Calculated properties

| compound | system | method | remark | number of mobile carriers per dopant in the bands of the host |
|---|---|---|---|---|
| antimony-doped Ga2O3 in the α (R-3c) phase (Sb on 3.12% of Ga sites, 1.3×10²¹ Sb atoms per cm³) | periodic array of neutral dopants, at the undoped r2SCAN lattice, no spin-orbit coupling | HSE06 on r2SCAN geometries | not checked against measurements; one dopant per cell can't show mixed charge states | 0.00 |
| O-doped GaSb (F-43m, 2.7×10²⁰ cm⁻³, 1.56% of Sb sites substituted) | periodic array of neutral dopants, at the undoped r2SCAN+rVV10 lattice, site symmetry 3m, no spin-orbit coupling | r²SCAN | not checked against measurements; another form is close in energy, and other methods may prefer it; one dopant per cell can't show mixed charge states | 0.00 |
| Sb-doped InAs (F-43m, 6.25% of As sites substituted, 1.1×10²¹ cm⁻³) | periodic array of neutral dopants, at the undoped r2SCAN+rVV10 lattice, no spin-orbit coupling | TASK on r2SCAN geometries | not checked against measurements | 0.00 |
| hexagonal 2H-MoSe2 (P63/mmc) with Se sites 2.08% occupied by Te (6.7×10²⁰ dopants/cm³) | bulk layered crystal, periodic array of neutral dopants, at the undoped r2SCAN+rVV10 lattice, no spin-orbit coupling | TASK on r2SCAN+rVV10 geometries | not checked against measurements | 0.00 |
| In-substituted GaN (P63mc, Ga-site dopant fraction 2.78%, dopant concentration 1.2×10²¹ cm⁻³) | periodic array of neutral dopants, at the undoped r2SCAN lattice, no spin-orbit coupling | TASK on r2SCAN geometries | not checked against measurements | 0.00 |
| beta-Ga2O3 (C2/m) containing 1.6×10²¹ tellurium atoms per cubic centimeter in place of 4.17% of its gallium atoms | periodic array of neutral dopants, site beside 6 O, at the undoped r2SCAN lattice, site symmetry m, no spin-orbit coupling | LAK on r2SCAN geometries | not checked against measurements; another form is close in energy, and other methods may prefer it; one dopant per cell can't show mixed charge states | 0.00 |